{"formula": "Sc2Ge2Te5", "sg": "P-3m1", "case": "at 2 GPa", "xc": "PBEsol0", "calculated direct band gap [eV]": 1.540}
{"formula": "ScCrGa2", "sg": "Pmmm", "case": "on the lattice of ScNbGa2", "xc": "GGA-PBEsol", "near-Fermi-level density of states (DOS, window half-width ≈ 0.2 eV) [states/eV per atom]": 0.864, "mean Fermi velocity ⟨vF⟩ [10⁵ m/s]": 2.874, "spin polarization ratio near the Fermi energy [%]": -1.02, "largest local spin magnetic moment μ_spin [μB]": 2.841}
{"formula": "CdMgZn2Se4", "sg": "P-42m", "xc": "PBE+D3(BJ)", "calculated direct band gap [eV]": 1.214}
{"formula": "AlPS4", "sg": "I222", "case": "+0.8% biaxial strain in the (001) plane", "xc": "r²SCAN+D3(BJ)", "strain energy Es [meV/atom]": 0.558, "average in-plane stress (tensile positive) [GPa]": 0.494}